DFT results

* intermediate in the aqueous cleavage of the Si-O bond of SiF2-O in the ring SiF2O(SiH2O)3 (a cluster model of SiO2) by OH⁻, 3 further explicit waters, etchant at 1 mol/L, associative path; at this point: adduct: B3LYP-D4/C-PCM d(Si–O) for the bond to the leaving group 1.668 angstrom
* third transition state in the aqueous cleavage of the Si-O bond of Si(OH)3-OSiH3 (a cluster model of SiO2) by HF with H3PO4, 3 further explicit waters, etchant at 1 mol/L, its parts already together, associative path; at this point: Si-O breaks: B3LYP-D4/C-PCM d(Si–O) for the bond to the leaving group 2.543 angstrom, imaginary-mode frequency ν_i (magnitude) 76 cm-1
* first transition state (TS1) in the aqueous reaction of F⁻ with Si(OSiH₃)₂(OCH₃)-OSiH₃ (SiO₂ model cluster, Si-O scission), 3 further explicit waters, etchant at 1 mol/L, associative path; at this point: Si-F forms: B3LYP-D4/C-PCM d(Si–O) for the bond to the leaving group 1.644 angstrom, imaginary-mode frequency ν_i (magnitude) 72 cm-1, length of the partially formed Si-F bond 2.293 angstrom, angle between the incoming and leaving groups at the reaction center 79 °
* intermediate in the aqueous cleavage of the Si-O bond of Si(CH3)3-OSi(OH)3 (a cluster model of a silylated oxide or low-k film) by OH⁻, 3 further explicit waters, etchant at 1 mol/L, associative path; at this point: adduct: B3LYP-D4/C-PCM d(Si–O) for the bond to the leaving group 1.871 angstrom
* intermediate in the aqueous cleavage of the Si-O bond of SiF-O at a corner of the cage Si4O6, whose other corners bear H (a cluster model of SiO2) by F⁻, 3 further explicit waters, etchant at 1 mol/L, associative path; at this point: adduct: B3LYP-D4/C-PCM d(Si–O) for the bond to the leaving group 1.802 angstrom
* intermediate in the aqueous cleavage of the Si-O bond of Si(OH)3-OH by HF, no further explicit waters, etchant at 1 mol/L, associative path; at this point: adduct: B3LYP-D4/C-PCM d(Si–O) for the bond to the leaving group 2.011 angstrom, interatomic distance between Si and F in the new bond 1.681 angstrom, ∠(new bond, bond to LG) 178 °
* pre-reactive complex in the gas-phase reaction of Si(OCH₃)₃(CH₂CH₂CH₃) with SiH₃OH to give Si(OCH₃)₂(OSiH₃)(CH₂CH₂CH₃) and CH₃OH, singlet; second reactant: a molecular model of a lone silanol, in its smallest model; surface modeled: silica: ωB97X-D3(BJ) interatomic distance R(Si-O) for the bond cleaved during the reaction 1.65 angstrom, MBO(Si–O) for the bond broken during the reaction 1.10, interatomic distance R(H-O) for the bond cleaved during the reaction 0.97 angstrom, MBO(H–O) for the bond broken during the reaction 0.91, Si–O separation for the bond created by the reaction 3.66 angstrom, bond order (Mayer) of the Si–O bond formed on going from reactants to products 0.00
* second transition state in the aqueous cleavage of the Si-O bond of Si(OH)2F-OSiH3 (a cluster model of SiO2) by F⁻ with NH4⁺, 3 further explicit waters, etchant at 1 mol/L, its parts already together, associative path; at this point: Si-O breaks: B3LYP-D4/C-PCM d(Si–O) for the bond to the leaving group 2.581 angstrom, imaginary-mode frequency ν_i (magnitude) 113 cm-1
* first intermediate in the aqueous cleavage of the Si-O bond of Si(OH)2(O⁻)-OSiH3 (a cluster model of SiO2 in an alkali) by acid hydrolysis with H3O⁺, 3 further explicit waters, etchant at 1 mol/L, associative path; at this point: adduct: B3LYP-D4/C-PCM d(Si–O) for the bond to the leaving group 1.696 angstrom
* third transition state in the aqueous cleavage of the Si-O bond of Si(OH)3-OSi(OH)3 (a cluster model of SiO2) by HF with acetic acid, 3 further explicit waters, etchant at 1 mol/L, its parts already together, associative path; at this point: Si-O breaks: B3LYP-D4/C-PCM d(Si–O) for the bond to the leaving group 2.253 angstrom, imaginary-mode frequency ν_i (magnitude) 127 cm-1
* fourth transition state in the aqueous cleavage of the Si-O bond of Si(OSiH3)F2-OSiH3 (a cluster model of SiO2) by NH2OH (by its O), 3 further explicit waters, etchant at 1 mol/L, associative path; at this point: Si-O breaks: B3LYP-D4/C-PCM d(Si–O) for the bond to the leaving group 2.523 angstrom, imaginary-mode frequency ν_i (magnitude) 57 cm-1
* pre-reaction complex in the gas-phase reaction of CH₃CH₂OH with cyclo[OSiH₂OSiH₂OSiH₂OSiH₂] to give CH₃CH₂OSiH₂OSiH₂OSiH₂OSiH₂OH, singlet; second reactant: a molecular model of a siloxane ring of four Si; surface modeled: silica: ωB97X-D3(BJ) Si–O separation for the bond created by the reaction 3.12 angstrom, bond order (Mayer) of the Si–O bond formed on going from reactants to products 0.03